First-principles data

| compound | symmetry | method | formation energy from the elements [eV atom⁻¹] |
|---|---|---|---|
| hexagonal CsKPdGe2 | P-6m2, No. 187 | LDA | 0.0 |
| WNbC2 | Amm2 | PET-OMat-S (machine-learned potential) | -0.2 |
| tetragonal ZrRuAg2 | P4/mmm, No. 123 | AM05 | -0.1 |
| hexagonal ZrPdSi | P-6m2, No. 187 | HSE06 | -1.0 |
| tetragonal ScTiCu4ZnAl | P4/mmm, No. 123 | r²SCAN | -0.3 |
| trigonal La3YO6 | P3m1, No. 156 | LDA | -3.7 |
| Ag2GaAl2 | P2/m | r²SCAN | 0.1 |
| monoclinic AlInSi2O7 | C2, No. 5 | r²SCAN | -2.8 |